DFT results

trigonal TaWN (space group P31m) / r2SCAN+D3(BJ)-ATM / N(E) within ~0.2 eV of E$_{F}$ 0.449 states/eV per atom
In4GeS3 (space group Pmmn), (100) surface, 8.3 Å film / r2SCAN / N(E) within ~0.2 eV of E$_{F}$ 0.395 states/eV per atom
YbCuAs2 (space group P4/nmm), (100) surface, 5.8 Å film / HSEsol / N(E) within ~0.2 eV of E$_{F}$ 0.677 states/eV per atom
tetragonal Ti$_{5}$Rh$_{4}$Pt(101) slab (space group P4/mmm), slab thickness = 5.7 Å / r2SCAN / N(E) within ~0.2 eV of E$_{F}$ 1.113 states/eV per atom
trigonal HfNbCN(11$\bar{2}$0) slab (space group P3m1), slab thickness = 6.2 Å / PBEsol / N(E) within ~0.2 eV of E$_{F}$ 0.612 states/eV per atom
orthorhombic Rh$_{4}$Pd(001) slab (space group Immm), slab thickness = 20.2 Å / HSE06 / N(E) within ~0.2 eV of E$_{F}$ 1.075 states/eV per atom
trigonal Ca$_{3}$Zn$_{2}$Ga(10$\bar{1}$0) slab (space group P$\bar{3}$m1), slab thickness = 13.3 Å / WC / N(E) within ~0.2 eV of E$_{F}$ 0.715 states/eV per atom
monoclinic MgGaAs(100) slab (space group C2), slab thickness = 11.1 Å / LDA / N(E) within ~0.2 eV of E$_{F}$ 0.086 states/eV per atom
CaRh2Al2 (space group P4/nmm), (100) surface, 4.3 Å film / PBEsol / N(E) within ~0.2 eV of E$_{F}$ 0.605 states/eV per atom
tetragonal ScPtCu (space group I4mm) / HSE06 / N(E) within ~0.2 eV of E$_{F}$ 0.409 states/eV per atom / average band velocity magnitude at E$_{F}$ 5.762 10⁵ m/s
L21 MnCo$_{2}$Al(110) slab, slab thickness = 6.0 Å / PBEsol / N(E) within ~0.2 eV of E$_{F}$ 1.010 states/eV per atom / spin polarization ratio near the Fermi energy 11.17 % / maximum local spin moment 3.064 μB
tetragonal Zr$_{5}$Se$_{4}$(001) slab (space group I4/m), slab thickness = 5.4 Å / PBEsol / N(E) within ~0.2 eV of E$_{F}$ 0.747 states/eV per atom
tetragonal Mg$_{5}$LaY$_{2}$ (space group I4/mmm) / HISS / N(E) within ~0.2 eV of E$_{F}$ 0.514 states/eV per atom
tetragonal RhPt$_{4}$ (space group I4/m) / SOGGA / N(E) within ~0.2 eV of E$_{F}$ 1.897 states/eV per atom
BaPdSn$_{3}$, thin film exposing the (100) face, thickness of about 10 Å, with substitution of the outermost Pd by Pt / LDA (remark: doubtful) / N(E) within ~0.2 eV of E$_{F}$ 0.479 states/eV per atom
orthorhombic Ba$_{6}$Au$_{2}$Al (space group Fmmm) / r2SCAN+SOC / N(E) within ~0.2 eV of E$_{F}$ 0.926 states/eV per atom
monoclinic Pt$_{7}$Ag$_{5}$(001) slab (space group C2/m), slab thickness = 20.6 Å / r2SCAN+SOC / N(E) within ~0.2 eV of E$_{F}$ 0.604 states/eV per atom
YHfSb (space group P4/nmm), (001) surface, 8.1 Å film / HSE06 (remark: doubtful) / N(E) within ~0.2 eV of E$_{F}$ 0.458 states/eV per atom
hexagonal PtAg$_{5}$(10$\bar{1}$0) slab (space group P$\bar{6}$2m), slab thickness = 4.3 Å / r2SCAN / N(E) within ~0.2 eV of E$_{F}$ 0.324 states/eV per atom
palladium gold telluride Pd2AuTe6 (space group P-31m, No. 162) / PBEsol / N(E) within ~0.2 eV of E$_{F}$ 0.522 states/eV per atom
orthorhombic Pd$_{8}$GaGe$_{2}$(001) slab (space group Immm), slab thickness = 5.8 Å / r2SCAN+SOC / N(E) within ~0.2 eV of E$_{F}$ 0.471 states/eV per atom
orthorhombic Ti$_{3}$MoCo$_{2}$Si$_{3}$(010) slab (space group Amm2), slab thickness = 21.5 Å / r2SCAN+rVV10 / N(E) within ~0.2 eV of E$_{F}$ 0.627 states/eV per atom
ZrSnSe4 (space group C2/m), sheet, 2 layers / TM / N(E) within ~0.2 eV of E$_{F}$ 0.217 states/eV per atom
monoclinic Hf$_{2}$Ti$_{2}$N$_{3}$(001) slab (space group C2/m), slab thickness = 15.2 Å / optB88-vdW / N(E) within ~0.2 eV of E$_{F}$ 0.573 states/eV per atom